First-principles data

DFT-r2SCAN gives a near-interface V_O–F defect in the m-HfO$_{2}$(001)/a-SiO$_{2}$ stack (0.2 Å from interface 1, on the monoclinic HfO$_{2}$ side) (remark: one site in one model; the defect moves or rebonds away from this site; includes a wider rearrangement of the stack; its depth differs with its charge; not checked against measurements) a binding energy (positive if bound) relative to interstitial F 4.7 Å into the amorphous SiO2 (Fermi level at the VBM of monoclinic HfO2) of 2.03 eV, a binding energy (positive if bound) relative to interstitial F 4.7 Å into the amorphous SiO2 (Fermi level at mid-gap of monoclinic HfO2) of 2.03 eV and a binding energy (positive if bound) relative to interstitial F 4.7 Å into the amorphous SiO2 (Fermi level at the CBM of monoclinic HfO2) of 1.43 eV.